DFT results

According to DFT-r2SCAN, Sc4GeAsS2 [P2/m] has an average net Bader charge per Sc atom of 1.65 e, an average net Bader charge per Ge atom of -1.84 e, an average net Bader charge per As atom of -1.75 e and an average net Bader charge per S atom of -1.51 e. At the DFT-r2SCAN level, Rh4MgLa2As3 [P-4m2] shows an average net Bader charge per La atom of 1.56 e, an average net Bader charge per Mg atom of 1.55 e, an average net Bader charge per Rh atom of -0.78 e and an average net Bader charge per As atom of -0.52 e.